## half-Heusler yttrium platinum antimonide, substitutional Pb impurity at the Sb site (Pb(Sb)), 1 in every 8 substituted
DFT-PBE results
lattice constant a: 6.632 Å
average distance from the dopant site to its 4 nearest neighbors: 2.910 Å
per-atom volume change ΔV/V_0: 0.793 %

## Hf2ZrTi3N6 in P2/m, monoclinic, substitutional S impurity at the N site (S(N)) (next to 1 Hf, 4 Ti and 1 Zr), 8.33% S substitution
DFT-PBE results
lattice constant a: 5.514 Å
cell length b: 3.162 Å
cell length c: 7.788 Å
average distance from the dopant site to its 6 nearest neighbors: 2.456 Å
per-atom volume change ΔV/V_0: 4.270 %

## TaNb3N4 in Fmm2, orthorhombic, substitutional B impurity at the N site (B(N)) (next to 4 Nb and 2 Ta), 8.33% B substitution
DFT-PBEsol results
lattice constant a: 5.715 Å
cell length b: 5.898 Å
cell length c: 10.21 Å
average distance from the dopant site to its 6 nearest neighbors: 2.232 Å
per-atom volume change ΔV/V_0: 1.135 %

## KLaO2 in R-3m, Zr substituting for La, 25% Zr
DFT-PBEsol results
lattice constant a: 3.560 Å
cell length c: 18.59 Å
average distance from the dopant site to its 6 nearest neighbors: 2.160 Å
per-atom volume change ΔV/V_0: -6.479 %

## ZrCuSi2 in P4/nmm, tetragonal, substitutional In impurity at the Si site (In(Si)) (4-fold site), 1 in every 16 substituted
DFT-PBEsol results
lattice constant a: 3.709 Å
cell length c: 8.966 Å
average distance from the dopant site to its 4 nearest neighbors: 2.591 Å
per-atom volume change ΔV/V_0: 1.857 %

## alpha-PbO2-type titania, substitutional Ga impurity at the Ti site (Ga(Ti)), 6.25% Ga substitution
DFT-r2SCAN results
lattice constant a: 4.538 Å
cell length b: 5.515 Å
cell length c: 4.907 Å
average distance from the dopant site to its 6 nearest neighbors: 1.983 Å
per-atom volume change ΔV/V_0: 0.127 %

## Ga3Al2P3As2 in Cm, monoclinic, substitutional In impurity at the Ga site (In(Ga)) (next to 4 As), 1 in every 9 substituted
DFT-PBEsol results
lattice constant a: 6.816 Å
cell length b: 3.935 Å
cell length c: 16.23 Å
average distance from the dopant site to its 4 nearest neighbors: 2.570 Å
per-atom volume change ΔV/V_0: 1.551 %

## fcc nickel
DFT-PBE results
lattice constant a: 3.519 Å
ρ_calc: 8.949 g/cm³
⟨d_NN⟩: 2.488 Å
minimum nearest-neighbour distance: 2.488 Å
experiment: a = 3.524 Å (fcc), density = 8.9 g/cm³ (fibre)

## Ga2AlP2Sb, film, in (11-20) orientation,, around 8 Å in thickness, indices relative to the ordered structure's axes
DFT-PBEsol results
lattice constant a: 6.947 Å
cell length b: 9.841 Å
⟨d_NN⟩: 2.388 Å
height difference Δz between the highest and lowest atoms: 7.230 Å

## YScInN3 in P3m1, Ti substituting for Y, 1 in 4
DFT-PBE results
lattice constant a: 3.313 Å
cell length c: 8.009 Å
average distance from the dopant site to its 6 nearest neighbors: 2.244 Å
per-atom volume change ΔV/V_0: -2.910 %

## MnPd in Pm-3m, cubic
DFT (LDA) results
lattice constant a: 3.007 Å
experiment: a = 3.16 Å (β, CsCl type, approximate)

## KPd2O3 in R-3m, Sr substituting for K, 1 in 8
DFT-r2SCAN results
lattice constant a: 6.149 Å
cell length c: 18.13 Å
average distance from the dopant site to its 6 nearest neighbors: 2.567 Å
per-atom volume change ΔV/V_0: -0.646 %

## In2Ga2Se3Te in P1, triclinic, substitutional Br impurity at the Se site (Br(Se)) (site 1 of 3), +1% biaxial strain in the (100) plane (indexed on the ordered cell), 1 in 12
PBE+D3(BJ) results
lattice constant a: 4.029 Å
cell length b: 6.995 Å
cell length c: 8.467 Å
average distance from the dopant site to its 3 nearest neighbors: 2.787 Å
per-atom volume change ΔV/V_0: 0.442 %

## InAlAsSb in R3m, rhombohedral, substitutional Ge impurity at the As site (Ge(As)), 1 in every 7 substituted
DFT-PBEsol results
lattice constant a: 4.272 Å
cell length c: 21.54 Å
average distance from the dopant site to its 4 nearest neighbors: 2.534 Å
per-atom volume change ΔV/V_0: -0.615 %

## hexagonal trilithium phosphide in P63/mmc, hexagonal, substitutional Zn impurity at the Li site (Zn(Li)) (9-fold site), biaxial ε_∥ = +2% on (0001), doping level 1/54
DFT-PBEsol results
lattice constant a: 4.314 Å
cell length c: 7.490 Å
average distance from the dopant site to its 9 nearest neighbors: 2.674 Å
per-atom volume change ΔV/V_0: -0.088 %

## FeCoNi in Imm2, orthorhombic
DFT (LDA) results
lattice constant a: 2.395 Å
cell length b: 3.481 Å
cell length c: 7.310 Å
ρ_calc: 9.452 g/cm³
⟨d_NN⟩: 2.395 Å
minimum nearest-neighbour distance: 2.395 Å

## L12 TiRh3
DFT-r2SCAN results
lattice constant a: 3.825 Å
experiment: a = 3.821 Å (AuCu3 type)

## NaCuCo2O4 in P-1, triclinic
DFT-r2SCAN results
lattice constant a: 2.862 Å
cell length b: 4.974 Å
cell length c: 5.386 Å
ρ_calc: 6.140 g/cm³
⟨d_NN⟩: 1.991 Å
mean interatomic distance between copper and its 6 nearest neighbouring atoms: 2.240 Å

## Al2Cu, (110) film, about 12 Å thick
DFT-PBEsol results
lattice constant a: 4.051 Å
cell length b: 5.729 Å
⟨d_NN⟩: 2.477 Å
height difference Δz between the highest and lowest atoms: 10.13 Å

## zincblende gallium(III) nitride in F-43m, cubic, substitutional Si impurity at the Ga site (Si(Ga)), 1 in every 16 substituted
DFT-PBEsol results
lattice constant a: 4.498 Å
average distance from the dopant site to its 4 nearest neighbors: 1.786 Å
per-atom volume change ΔV/V_0: -0.122 %

## reidite (ZrSiO4) in I41/a
DFT-PBEsol results
lattice constant a: 4.740 Å
cell length c: 10.45 Å
ρ_calc: 5.185 g/cm³
⟨d_NN⟩: 1.745 Å
minimum nearest-neighbour distance: 1.668 Å
experiment: a = 4.712 Å (scheelite), density = 5.19 g/cm³ (scheelite type)

## aurous oxide in the cuprite structure
DFT-r2SCAN results
lattice constant a: 4.732 Å

## 3C-gallium(III) phosphide
DFT-PBEsol results
lattice constant a: 5.440 Å
ρ_calc: 4.155 g/cm³
⟨d_NN⟩: 2.355 Å
mean interatomic distance between gallium and its 4 nearest neighbouring atoms: 2.355 Å
experiment: a = 5.449 Å (cubic, 300 K), density = 4.13 g/cm³ (zincblende, 300 K)

## Mn2Fe3Ni7 in Fmmm, orthorhombic
DFT-r2SCAN results
lattice constant a: 5.224 Å
cell length b: 6.744 Å
cell length c: 15.67 Å

## Cs2MnTe2 in C2/c
DFT-r2SCAN results
lattice constant a: 10.75 Å
cell length b: 15.41 Å
cell length c: 7.163 Å

## InGa3S4 in P3m1, Zn substituting for In, 1 in 4
PBE+D3(BJ) results
lattice constant a: 3.660 Å
cell length c: 15.21 Å
average distance from the dopant site to its 4 nearest neighbors: 2.356 Å
per-atom volume change ΔV/V_0: -2.230 %

## VAlO3 in R3c, Sn substituting for V, 1 in 8
DFT-PBE results
lattice constant a: 4.993 Å
cell length c: 13.49 Å
average distance from the dopant site to its 6 nearest neighbors: 2.085 Å
per-atom volume change ΔV/V_0: 1.916 %

## Cs2AgBiBr6 in Fm-3m, Cd substituting for Ag, 1 in 4
DFT-PBEsol results
lattice constant a: 11.23 Å
average distance from the dopant site to its 6 nearest neighbors: 2.766 Å
per-atom volume change ΔV/V_0: 1.188 %

## Li4Cl3Br in Cmmm, orthorhombic, substitutional Te impurity at the Br site (Te(Br)), 1 in every 4 substituted
DFT-PBE results
lattice constant a: 7.545 Å
cell length b: 10.67 Å
cell length c: 3.654 Å
average distance from the dopant site to its 6 nearest neighbors: 2.795 Å
per-atom volume change ΔV/V_0: 2.201 %

## Pb2SSe in P3m1, trigonal
DFT-PBEsol results
lattice constant a: 5.045 Å
cell length c: 6.021 Å
ρ_calc: 6.575 g/cm³
⟨d_NN⟩: 2.913 Å
minimum nearest-neighbour distance: 2.913 Å

## Cu5Zn8 in I-43m
DFT-PBE results
lattice constant a: 8.887 Å
experiment: a = 8.84 Å (γ, D8_2)

## TaMoS2Se2 in P-6m2, hexagonal, substitutional As impurity at the S site (As(S)), 1 in every 8 substituted
PBE+D3(BJ) results
lattice constant a: 3.298 Å
cell length c: 12.23 Å
average distance from the dopant site to its 3 nearest neighbors: 2.563 Å
per-atom volume change ΔV/V_0: -0.211 %